crystal, space group, case, theory, maximum S²σ/τ at 300 K [×10¹⁰ W/(m K² s)], maximum S²σ/τ at 600 K [×10¹⁰ W/(m K² s)], maximum S²σ/τ at 900 K [×10¹⁰ W/(m K² s)]
BaBi2F8, "C2/m, monoclinic", p-type conduction, r2SCAN with spin–orbit coupling, 10, 19, 24